| Formula | Symmetry | Case | Functional | Remark | Surface energy [J/m^2] | experiment |
|---|---|---|---|---|---|---|
| KMnP | P4/nmm | (100) surface, 5.7 Å film | MACE-MPA-0 (machine-learned potential) | not the ground state | 0.61 | - |
| tetragonal RuAl2 intermetallic | I4/mmm | (110) slab, film 17.8 angstroms in thickness | PET-MAD-S 1.6 (machine-learned potential) | - | 1.85 | - |
| (110) tetragonal Na3Cl2Br surface | I4/mmm | film 11.4 angstroms in thickness | PET-OMat-S (machine-learned potential) | - | 0.12 | - |
| (010) β-FeB surface | Pnma | film 8.8 angstroms in thickness | RPBE | doubtful: it includes the strain energy of another functional's geometry | 2.78 | - |
| (110) cubic zinc telluride ZnTe surface | F-43m | film 4.4 angstroms in thickness | PET-MAD-S 1.6 (machine-learned potential) | - | 0.30 | surface energy 0.56 J/m² ((110) face, fracture energy, fracture experiments) |
| (001) cubic Ru surface | Fm-3m | film 7.5 angstroms in thickness | DFT-LDA | - | 3.52 | - |
| (100) orthorhombic mercury zinc selenide HgZn2Se3 surface | Imm2 | film 6.1 angstroms in thickness | DFT (PBEsol) | - | 0.36 | - |
| (001) cubic GeSb surface | Fm-3m | film 11.4 angstroms in thickness | DFT-LDA | - | 0.45 | - |
| (11-20) rhombohedral InLiAsCl surface | R3m | film 6.3 angstroms in thickness | PBE+D4 | doubtful: it includes the strain energy of another functional's geometry | 0.49 | - |
| (10-10) hexagonal indium aluminum oxide InAlO3 surface | P6_3/mmc | film 11.3 angstroms in thickness | DFT-LDA | doubtful: it includes the strain energy of another functional's geometry | 1.25 | - |
| (100) orthorhombic ordered W0.5Mo1.5N surface | Imm2 | film 8.4 angstroms in thickness | MACE-MPA-0 (machine-learned potential) | - | 2.01 | - |
| (001) orthorhombic iron antimonide FeSb2 surface | Pnnm | film 7.8 angstroms in thickness | DFT (PBE) | doubtful | 1.06 | - |
| (001) orthorhombic titanium cobalt silicide TiCoSi surface | Pnma | film 10.3 angstroms in thickness | MACE-MPA-0 (machine-learned potential) | - | 2.77 | - |
| TaRu2Al | P4/mmm | (110) surface, 8.8 Å film | DFT-LDA | doubtful: it includes the strain energy of another functional's geometry | 2.79 | - |
| (110) zinc-blende BiTl surface | - | film 9.7 angstroms in thickness | DFT (PBEsol) | doubtful: the cells may differ in a second way, such as a distortion that only some of them made, so their differences needn't come from the stated change | 0.24 | - |
| VO2(R) | - | (001) slab, film 5.6 angstroms in thickness | DFT (PBEsol) | - | 1.25 | - |
| O3-NaTiO2 | R-3m | (11-20) surface, 6.0 Å film | SevenNet-0 (machine-learned potential) | - | 0.73 | - |
| (110) CsCl-type MnV surface | - | film 8.0 angstroms in thickness | DFT-LDA | doubtful | 3.57 | - |
| (001) B1 HfN surface | - | film 8.9 angstroms in thickness | DFT-LDA | - | 1.96 | - |
| (010) orthorhombic FeAsCl surface | Pmn2_1 | film 5.7 angstroms in thickness | DFT (PBE) | doubtful: it includes the strain energy of another functional's geometry | 1.57 | - |
| (11-20) trigonal TaZrCN surface | P3m1 | film 4.7 angstroms in thickness | DFT (PBE) | - | 2.86 | - |
| (0001) rhombohedral Ag surface | R-3m | film 14.6 angstroms in thickness | DFT (PBE) | - | 0.75 | Ag (Fm-3m): mean surface energy 1.14 J/m² (crystal-vapor) |
| (100) tetragonal perovskite HfSrO3 surface | - | film 11.4 angstroms in thickness | DFT (PBE) | doubtful: it includes the strain energy of another functional's geometry | 1.22 | - |
| Al3PAs2 | P3m1 | (11-20) surface, 4.0 Å film | DFT (PBEsol) | - | 0.70 | - |